Calculated properties

formula  symmetry  theory  V/N [Å³/atom]
Gd3Pd4Zn4  Immm, orthorhombic  r²SCAN  19.0